BiSbTe2 in P3m1
functional: HSE06
computed band gap with spin-orbit coupling: 0.00 eV

C30H16N4 in P-1
functional: r2SCAN+rVV10
electron density of states mass: 3.3 m_e
effective density of conduction states at 300 K: 1.5e+20 per cm³
distance to the next conduction band: 2.25 eV
hole mass: 3.6 m_e
hole density of states mass: 4.7 m_e
effective density of valence states at 300 K: 2.5e+20 per cm³

Sr4Mn3Ge3O15 in P63/m
functional: HSE06
computed gap of one spin: 5.22 eV

SrZnTi2O6 in C2/c
functional: r2SCAN
mean Bader charge (Sr): 1.66 e
mean Bader charge (Zn): 1.34 e
mean Bader charge (Ti): 2.27 e
mean Bader charge (O): -1.26 e

CsTlAs in C2/m
functional: r2SCAN+rVV10
formation energy: -0.41 eV/atom

Co2SiZn in P4/mmm
functional: r2SCAN
volume: 10.9 Å³/atom

B2Ni5Zn2 in Cmce
functional: r2SCAN
mean interband ε2 from 800 to 2500 nm: 44

Ga2Ni4Sr3 in C2/m
functional: r2SCAN
elastic constant (C46): 9.0 GPa

NaO6OsSr2 in P21/c
functional: r2SCAN
formation energy: -2.18 eV/atom

Na2ReF7 in C2/c
functional: r2SCAN
formation energy: -2.67 eV/atom

GaRh4Sn3Sr2 in P-4m2, tin-119 Mössbauer spectra
functional: r2SCAN
mean isomer shift against CaSnO3 or SnO2: 1.73 mm/s

Tl3SmHo2S6 in C2/m
functional: r2SCAN+rVV10
electron density of states mass: 2.8 m_e
effective density of conduction states at 300 K: 1.2e+20 per cm³
distance to the next conduction band: 0.02 eV
hole mass: 0.36 m_e
hole density of states mass: 0.40 m_e
effective density of valence states at 300 K: 6.3e+18 per cm³

CsAg2HgF8 in P-1
functional: r2SCAN
states at Fermi level with spin-orbit coupling: 0.44 per eV per atom

Cr2O6Zn in C2/m
functional: HSE06
sizes of the largest moments within atomic spheres (Cr): 0.82 μB
sizes of the largest moments within atomic spheres (O): 0.12 μB

Ga4NiSm in Cmcm
functional: r2SCAN
formation energy: -0.58 eV/atom

B2Hf2Mn in P4/mbm
functional: r2SCAN
unscreened plasma energy of free electrons: 3.32 eV
least unscreened plasma energy over polarisations: 2.44 eV
lowest plasmon: 20.57 eV
sunlight absorbed by an opaque piece: 48 %
daylight through a 10 nm film: 19 %
width of hyperbolic range: 0.00 eV

Li8N2Se in I41md
functional: r2SCAN
mean Bader basin volume (Li): 3.4 Å³
mean Bader basin volume (N): 25.0 Å³
mean Bader basin volume (Se): 44.8 Å³

Zr3CoNiRhAl3 in P-6
functional: r2SCAN
net magnetic moment: 0.07 μB/atom

CaCu5Si2 in Immm
functional: r2SCAN
remark: metallic, and in good metals electrons carry most of the heat
bulk over shear modulus: 2.28
longitudinal sound speed: 5.27 km/s
transverse sound speed: 2.78 km/s
mean sound speed: 3.10 km/s
Debye temperature: 377 K
minimum lattice thermal conductivity: 1.0 W/(m K)

CrO6Y2 in I-42m
functional: r2SCAN
electrons per atom (filled shells, Y 4d): 1.1
band centre from the valence band top (filled shells, Y 4d): -2.13 eV
electrons per atom (filled shells, Cr 3d): 3.9
band centre from the valence band top (filled shells, Cr 3d): -3.99 eV
electrons per atom (filled shells, O 2p): 4.8
band centre from the valence band top (filled shells, O 2p): -1.91 eV

Gd2O14Po2S2Zn in P-1
functional: r2SCAN shifted to the HSE06 gap
onset of direct absorption at 1 per μm: 5.65 eV
computed onset above band gap: 0.21 eV
onset of direct absorption at 10 per μm: 6.29 eV
direct absorption at 589 nm: 0.00 per μm
efficiency of an ideal solar cell 0.5 μm thick by direct absorption: 0.0 %

C20H13ClO2S in P-1
functional: r2SCAN+rVV10
field gradient Vzz (S): -19.6 ×10²¹ V/m²
field gradient's asymmetry (S): 0.18
quadrupole coupling size (S): 32.9 MHz
highest NQR line (S): 16.5 MHz
field gradient Vzz (Cl): 34.9 ×10²¹ V/m²
field gradient's asymmetry (Cl): 0.08

InN2SbTi4 in P-6m2
functional: r2SCAN
unscreened plasma energy of free electrons: 3.68 eV
least unscreened plasma energy over polarisations: 2.28 eV
lowest plasmon: 14.96 eV
plasmonic quality −ε1/ε2 at 633 nm: 0.07
sunlight absorbed by an opaque piece: 42 %
daylight through a 10 nm film: 23 %

Au2Ba3Pt in Cmmm
functional: r2SCAN
mean Bader charge (Ba): 1.24 e
mean Bader charge (Pt): -1.46 e
mean Bader charge (Au): -1.13 e

MgNiRhZr in F-43m
functional: r2SCAN
remark: metallic, and in good metals electrons carry most of the heat
bulk over shear modulus: 5.17
longitudinal sound speed: 4.97 km/s
transverse sound speed: 1.95 km/s
mean sound speed: 2.21 km/s
Debye temperature: 263 K
minimum lattice thermal conductivity: 0.79 W/(m K)

SrMg3Pd2 in P6/mmm
functional: r2SCAN
reflectance (450 nm): 46 %
reflectance (550 nm): 74 %
reflectance (633 nm): 78 %
reflectance (650 nm): 79 %

Ba4Hg3Tl in I4/mmm
functional: r2SCAN
resistivity times mean free path along worst axis: 20.5 ×10⁻¹⁶ Ω m²

CrSbSe3 in Pnma
functional: r2SCAN+rVV10 shifted to the HSE06 gap
computed onset above band gap: 0.40 eV
onset of direct absorption at 10 per μm: 1.89 eV
direct absorption at 589 nm: 29 per μm
efficiency of an ideal solar cell 0.5 μm thick by direct absorption: 21.4 %

Bi3O7Sb in P-1
functional: r2SCAN
distance to the next valence band: 0.08 eV

AuBa2IrZn6 in Fm-3m
functional: r2SCAN
colour CIELAB (L*): 72
colour CIELAB (a*): 2
colour CIELAB (b*): -7
colour CIELAB (C*): 7

Cu3Zn3(AsO4)4 in P21/c
functional: r2SCAN
electron density of states mass: 16 m_e
effective density of conduction states at 300 K: 1.7e+21 per cm³
distance to the next conduction band of its spin: 0.00 eV
hole mass: 17 m_e
hole density of states mass: 10 m_e
effective density of valence states at 300 K: 8.3e+20 per cm³

Ge3La2Rh4Zr in P-4m2
functional: r2SCAN
mean Bader charge (La): 1.54 e
mean Bader charge (Zr): 1.45 e
mean Bader charge (Rh): -0.97 e
mean Bader charge (Ge): -0.23 e